Computed values

hydrogen-terminated silicon (110) with one Si-H bond per top-layer atom, etch step (*Si)(*SiH)2Si• + CH3Cl(g) → (*Si)(*SiH)2SiCl + CH3(g) (the dangling bond taking Cl from CH3Cl), simulation cell of 1.25 nm²
functional: r2SCAN+rVV10
remark: this method missed its lab check on barriers; semilocal DFT tends to lower or remove radicals' barriers
activation barrier relative to the adsorbed reactants: 0.24 eV
transition-state energy minus the sum of the isolated reactant energies: 0.05 eV
reverse barrier from the adsorbed products: 0.73 eV
effective barrier (largest energy rise from an earlier to a later state along the pathway, including desorption): 0.24 eV

α-cristobalite SiO2(101) with 4.9 single silanols per nm², reaction O-H* + Al(OMe)3 → O-Al(OMe)2* + MeOH (first ligand exchange), 1.63 nm² cell
functional: HSE06-D3(BJ)//r2SCAN+rVV10 with a ωB97M-V cluster correction
remark: r2SCAN+rVV10 missed its lab check on barriers
energy barrier relative to the adsorbed reactants: 0.40 eV
energy of the activated complex with the isolated reactants taken as zero: -1.50 eV
reverse barrier from the adsorbed products: 1.16 eV
effective barrier with desorption included (largest climb from any state to a later one along the reaction path): 1.07 eV

bare β-Si3N4(0001), reaction Ti(NMe2)3* → Ti(NMe2)2* + NMe2* (further dissociation; following Ti(NMe2)4 → Ti(NMe2)3* + NMe2*; the grafted Ti is bonded to three N of the surface), in-plane supercell area of 1.50 nm²
functional: RPBE//r2SCAN+rVV10
remark: not checked against measurements; the saddle may be that of another motion
barrier height relative to the starting point of the path: 0.65 eV
energy barrier in the reverse direction: 0.01 eV

Si0.5Ge0.5(100)-(2×1), with one Cl on each dimer atom, etch step (*Si)2GeCl2 + HCl(g) → (*Si)GeCl3 + *SiH (HCl breaking the Ge-Si back bond; once the site has reacted with 1 HCl), at the Ge that starts bonded to Cl at 2.17, Cl at 2.19, Si at 2.41 and Si at 2.43 Å, whose 2.43 Å bond breaks, 1.22 nm² cell
functional: HSE06-D3(BJ)//r2SCAN+rVV10
remark: r2SCAN+rVV10 missed its lab check on barriers; includes the strain of a crowded layer; one random arrangement of the alloy
activation barrier relative to the adsorbed reactants: 1.93 eV
transition-state energy minus the sum of the isolated reactant energies: 1.72 eV
back-reaction barrier: 2.00 eV
overall barrier height (largest energy of any state relative to any preceding state): 1.93 eV

borophosphosilicate glass (BPSG) with 3 B and 2 P atoms per 14 Si atoms (Si28B6P4O75 cell), reaction B-O + CH3OH → B-OCH3 + H-O of one molecule with one B-O bond, via the lowest-energy TS located among the bonds studied
functional: PBE0-D3(BJ) on r2SCAN+rVV10 geometries
remark: barely checked against measurements; the glass is a bond-switching model; probably about 0.2 eV too low, to judge by coupled cluster on molecules
activation energy Ea from the lowest-energy pre-reaction state at the bond: 0.99 eV

HfO2(-111) (monoclinic, fluorinated surface, 18.3 F/nm²), ligand transfer F* + TiCl4 → Cl* + TiFCl3, which hands Cl to a top Hf atom (originally bonded to 5 F and 3 O; already with 2 Cl in place of as many F; already 2.8 Å from its original site), surface area of 1.31 nm² per cell
functional: rev-vdW-DF2//r2SCAN+rVV10
remark: r2SCAN+rVV10 missed its lab check on barriers; a higher saddle may lie on the way; a ligand has nearly transferred in the adsorbed state; a lower path may exist; the barrier may be largely the molecule's release from another site; the starting surface has a lower form; the surface is metastable, as it has a lower form
activation barrier relative to the adsorbed state: 1.40 eV

Ge(100)-(2×1) with each dimer carrying OH on one atom and H on the other, OH always on the same side of the row, reaction O-H* + Si2Cl6 → O-Si(SiCl3)Cl2* + HCl (first ligand exchange; SiCl3 = trichlorosilyl), A = 1.28 nm² per surface cell
functional: r2SCAN+rVV10
remark: this method missed its lab check on barriers; a barrierless path may exist; a lower path may exist
activation barrier relative to the adsorbed state: 0.28 eV
ΔE‡ measured from the infinitely separated reactants: -0.47 eV
reverse barrier from the adsorbed products: 0.53 eV
overall reaction barrier, maximum energy rise from any state to a subsequent state, including product desorption: 0.35 eV

H-covered AlN(000-1), reaction NH2(g) + H* → NH3(g) (abstraction by a radical) at a surface N atom, H on three of every four top atoms, 1.00 nm² cell
functional: r2SCAN+rVV10
remark: this method missed its lab check on barriers; the barrier may be largely the molecule's release from another site
energy barrier relative to the adsorbed reactants: 0.48 eV
energy of the activated complex with the isolated reactants taken as zero: -0.09 eV
reverse barrier from the adsorbed products: 0.44 eV

CuCl(110), ligand transfer Cl* + CH3COOH → CH3COO* + HCl, which hands CH3COO to a top Cu atom (originally bonded to 3 Cl), 1.60 nm² cell
functional: RPBE//r2SCAN+rVV10
remark: r2SCAN+rVV10 missed its lab check on barriers; no saddle was found; the ligand ends on another atom; the product has a lower form; the whole slab distorted, so it may not be the real surface
activation barrier relative to the adsorbed state: 0.97 eV

Cl-covered Ge(001)-2×1, reaction SiH2(g) + Cl* → SiH2Cl* (insertion in a surface bond) at a surface Sn atom next to Ge, 2.56 nm² cell
functional: r2SCAN+rVV10
remark: not checked against measurements; a lower path may exist
activation barrier relative to the adsorbed state: 0.21 eV
reverse barrier height Eb,rev: 1.61 eV

otherwise adsorbate-free GaAs(110) surface, reaction H* + H* → H2(g) (recombinative desorption) at two top atoms that face each other across a trough (Ga-H and As-H), A = 1.35 nm² per surface cell
functional: RPBE//r2SCAN+rVV10
remark: r2SCAN+rVV10 missed its lab check on barriers
barrier height: 0.56 eV
reverse barrier from the adsorbed products: 1.00 eV

hydroxylated α-Al2O3(0001), with 15.3 bridging OH per nm², reaction O-H* + BF3 → O-BF2* + HF (first ligand exchange), in-plane supercell area of 1.37 nm²
functional: HSE06-D3(BJ)//r2SCAN+rVV10
remark: r2SCAN+rVV10 missed its lab check on barriers; a higher saddle may lie on the way
energy barrier relative to the adsorbed reactants: 1.25 eV
energy of the activated complex with the isolated reactants taken as zero: -0.24 eV
Ea,rev from an intermediate: 0.92 eV
effective barrier with desorption included (largest climb from any state to a later one along the reaction path): 1.31 eV

hydroxylated MgO(111), with 13.1 bridging OH per nm², reaction O-H* + Ti(NMe2)4 → O-Ti(NMe2)3* + HNMe2 (first ligand exchange), in-plane supercell area of 0.91 nm²
functional: rev-vdW-DF2//r2SCAN+rVV10
remark: r2SCAN+rVV10 missed its lab check on barriers; a higher saddle may lie on the way; crowded by its periodic images
energy barrier relative to the adsorbed reactants: 0.85 eV
energy of the activated complex with the isolated reactants taken as zero: 0.13 eV
reverse barrier from the adsorbed products: 1.09 eV
effective barrier with desorption included (largest climb from any state to a later one along the reaction path): 0.85 eV

GaN(10-10) with every surface Ga capped by one NH2 and every surface N by one H, reaction N-H* + AlMe3 → N-AlMe2* + CH4 (first ligand exchange), in-plane supercell area of 0.99 nm²
functional: r2SCAN+rVV10
remark: this method missed its lab check on barriers
energy barrier relative to the adsorbed reactants: 1.16 eV
energy of the activated complex with the isolated reactants taken as zero: -0.45 eV
reverse barrier from the adsorbed products: 1.86 eV

clean (10-10) facet of wurtzite-phase ZnO, reaction TiCl3* → TiCl2* + Cl* (further dissociation; following TiCl4 → TiCl3* + Cl*; the grafted Ti is bonded to two O of the surface), A = 1.34 nm² per surface cell
functional: ωB97M-V//r2SCAN+rVV10
remark: not checked against measurements
barrier height: 0.39 eV
reverse barrier height Eb,rev: 1.09 eV